## β-Si3N4 in P63/m, #176, B atom occupying a N lattice site, on the 2c site with 3 Si neighbours at a mean 1.73 Å
r2SCAN results
nearest-neighbor B-N distance (charge state +2): 1.59 Å
displacement of B from the lattice site in charge state +2: 0.85 Å
nearest-neighbor B-N distance (charge state +1): 1.67 Å
displacement of B from the lattice site in charge state +1: 0.75 Å
nearest-neighbor B-N distance (charge state 0): 1.75 Å
displacement of B from the lattice site in charge state 0: 0.65 Å